DFT results

When a Pb-on-Zn substitution in zinc oxide (ZnO) (charge +1, spin 1/2, about C3v symmetry, nucleus: Pb with 4 O at 2.17 to 2.19 Å, part of the defect and with the most spin) is calculated with DD-PBE0 on HSE06 geometries (remark: the isotropic part lacks core polarization), the A_iso(²⁰⁷Pb) is 26230 MHz and the anisotropic ²⁰⁷Pb hyperfine constant b (A∥ = a + 2b) is 2.56 MHz.